Simulation summary

* Y2ZrN3 (P-3m1, trigonal), neutral missing nitrogen atom (V(N)), N-rich conditions: r²SCAN formation enthalpy 4.3 eV
* Lu2Ru2O7 (Fd-3m, cubic), neutral missing oxygen atom (V(O)), O-rich conditions: r²SCAN+U formation enthalpy 3.7 eV
* lithium orthoniobate (Li3NbO4) (I-43m, cubic), neutral missing oxygen atom (V(O)), O-rich conditions: r²SCAN formation enthalpy 6.0 eV
* SrIn2As2 (P6_3/mmc, hexagonal), neutral missing indium atom (V(In)), In-rich conditions: r²SCAN+rVV10 formation enthalpy 2.5 eV